DFT results

AlMe2(OiPr) adsorbed on Si(100)-(2×1), with one H on each dimer atom, coverage 0.85 per nm², reacted: its O on 1 Si, its Al on 1 Si, inserted into a surface bond, and in the surface 1 Si-Si bond opened by r2SCAN+rVV10 (remark: not checked against measurements; counts from the monomer, though the vapour can be largely dimers; other products may be lower) -> reactive adsorption energy E_ads vs. gas-phase adsorbate (more negative = stronger binding) -1.02 eV